First-principles data

According to DFT-HSE06, a scandium dopant on a germanium site in zinc-blende GeSi has a d_NN(Sc–Si) at q = 0 of 2.57 angstrom, an off-centre displacement of the Sc atom at charge 0 of 0.62 angstrom, a d_NN(Sc–Si) at q = -1 of 2.67 angstrom and an off-centre displacement of the Sc atom at charge -1 of 1.01 angstrom.